When an N atom (bonded to 2 H and C, and to La of the surface; donating 2 H bonds to O) of intact adsorbed aniline on clean hexagonal La$_2$O$_3$(0001) (at a coverage of 0.83/nm²) is calculated with r2SCAN ΔSCF on r2SCAN+rVV10 geometries (remark: not checked against measurements), the initial-state part of the N 1s shift (relative to N bonded to 2 H and C in gaseous aniline) is 0.35 eV.